{"formula": "Hf2Pt2SeS3Te4", "case": "sheet", "xc": "GGA-PBE", "remark": "doubtful", "vacuum work function [eV]": 4.43}
{"formula": "CoNiSi2", "case": "film with its surfaces parallel to the (110) planes, about 9 Å thick ({110} on the underlying tetragonal axes), with Cu for the outermost Co", "xc": "GGA-PBEsol", "vacuum work function [eV]": 4.73}
{"formula": "(11-20) Nb4CNS2 surface", "sg": "P-3m1", "case": "8.3 Å film", "xc": "AM05", "vacuum work function [eV]": 3.78}
{"formula": "(110) rocksalt yttrium mononitride surface", "case": "8.7 Å film", "xc": "LDA", "vacuum work function [eV]": 3.01}
{"formula": "(100) chromium monoarsenide surface", "sg": "Pnma", "case": "8.4 Å film", "xc": "LDA", "remark": "doubtful: the cells may differ in a second way, such as a distortion that only some of them made, so their differences needn't come from the stated change", "vacuum work function [eV]": 5.14}
{"formula": "(10-10) LaNiZn surface", "sg": "P-62m", "case": "18.9 Å film", "xc": "LDA", "vacuum work function [eV]": 2.99}
{"formula": "HgSiCSe", "case": "neutral silicon on the selenium site in a sheet, under +1.5% of biaxial strain in its plane, 36-atom cell", "xc": "revPBE+D3(BJ)", "remark": "doubtful", "vacuum work function [eV]": 4.23}
{"formula": "TiReS4", "case": "bismuth substitutional on rhenium in a sheet, under -0.75% of biaxial strain in its plane, 16.7% Bi", "xc": "GGA-PBEsol", "vacuum work function [eV]": 5.75}
{"formula": "FeCoNi", "sg": "I4mm", "case": "(110) surface, 6.9 Å film", "xc": "GGA-PBEsol", "vacuum work function [eV]": 4.69}
{"formula": "IrCuAl4", "sg": "I422", "case": "(100) surface, 9.1 Å film", "xc": "GGA-PBE", "vacuum work function [eV]": 4.23}
{"formula": "(10-10) VNbC2 surface", "sg": "R-3m", "case": "4.4 Å film", "xc": "GGA-PBE", "vacuum work function [eV]": 4.38}
{"formula": "LaScTe", "case": "film with its surfaces parallel to the (100) planes, about 9 Å thick (on the ordered crystal's own axes), with Ta for the outermost Sc", "xc": "GGA-PBE", "vacuum work function [eV]": 3.00}
{"formula": "(100) CoCu surface", "sg": "C2/m", "case": "16.2 Å film", "xc": "GGA-PBEsol", "vacuum work function [eV]": 4.97}
{"formula": "caesium", "case": "film with its surfaces parallel to the (110) planes, about 8 Å thick", "xc": "PBE+SOC", "vacuum work function [eV]": 0.52}
{"formula": "InBNSb", "sg": "R3m", "case": "(11-20) surface, 9.0 Å film", "xc": "r²SCAN", "vacuum work function [eV]": 4.50}
{"formula": "NiCu", "case": "film with its surfaces parallel to the (100) planes, about 8 Å thick ({111} on the underlying cubic axes), with Pd for the outermost Cu", "xc": "GGA-PBEsol", "vacuum work function [eV]": 5.29}
{"formula": "(110) W5Mo2 surface", "sg": "C2/m", "case": "8.6 Å film", "xc": "MS2", "vacuum work function [eV]": 4.60}
{"formula": "RuNiSi2", "sg": "Pmn21", "case": "(100) surface, 6.0 Å film", "xc": "HSE", "remark": "doubtful", "vacuum work function [eV]": 4.82}
{"formula": "(0001) hexagonal close-packed lanthanum metal surface", "case": "12.1 Å film", "xc": "PBE+D3(BJ)", "vacuum work function [eV]": 3.22, "experiment": "La (α, hexagonal, P63/mmc): work function 3.5 eV"}
{"formula": "(10-10) titanium mononitride surface", "sg": "P63/mmc", "case": "7.6 Å film", "xc": "GGA-PBE", "vacuum work function [eV]": 3.10, "experiment": "TiN (Fm-3m): work function 4.5 eV"}
{"formula": "Nb2AsP", "sg": "Imm2", "case": "(010) surface, 6.8 Å film", "xc": "GGA-PBEsol", "vacuum work function [eV]": 4.66}
{"formula": "(10-10) CoNi2Si6 surface", "sg": "P-3m1", "case": "6.6 Å film", "xc": "vdW-DF", "vacuum work function [eV]": 4.73}
{"formula": "EuSrO2", "sg": "P4/mmm", "case": "(110) surface, 10.3 Å film", "xc": "r²SCAN", "remark": "doubtful", "vacuum work function [eV]": 2.20}
{"formula": "TaWMo2", "sg": "Fm-3m", "case": "(110) surface, 9.0 Å film", "xc": "GGA-PBEsol", "vacuum work function [eV]": 4.68}
{"formula": "NaGa4", "case": "film with its surfaces parallel to the (100) planes, about 8 Å thick, with Al for the outermost Ga", "xc": "optB88-vdW", "vacuum work function [eV]": 3.97}
{"formula": "(001) FeB-type titanium monosilicide surface", "sg": "Pnma", "case": "9.9 Å film", "xc": "GGA-PBE", "vacuum work function [eV]": 4.08}
{"formula": "(10-10) YLiSi surface", "sg": "P-62m", "case": "18.0 Å film", "xc": "GGA-PBEsol", "vacuum work function [eV]": 2.98}
{"formula": "(010) TaNb2CN2 surface", "sg": "Immm", "case": "8.8 Å film", "xc": "r²SCAN", "vacuum work function [eV]": 3.14}
{"formula": "IrSi2", "case": "(111) film, about 10 Å thick", "xc": "LDA", "vacuum work function [eV]": 5.23}
{"formula": "(101) RuNiSi4 surface", "sg": "P4/mmm", "case": "9.5 Å film", "xc": "r2SCAN+rVV10", "vacuum work function [eV]": 5.18}
{"formula": "(110) MnFeNi2 surface", "sg": "Pmmm", "case": "4.0 Å film", "xc": "LDA", "remark": "not the ground state", "vacuum work function [eV]": 4.64}
{"formula": "Ta3Se5S", "case": "two-dimensional (2D) nanosheet", "xc": "GGA-PBE", "vacuum work function [eV]": 5.44}